DFT results

The (001) surface of Rb4KF5 (I4/m) (11.1 Å film) was studied in DFT-r2SCAN, where its ionization energy equals 6.10 eV.